Calculated properties

[PBEsol] Ir₇Cd (Fm3̄m, no. 225), constrained to the Ir₇In lattice: intrinsic resistivity at 300 K = 10.5 μΩ cm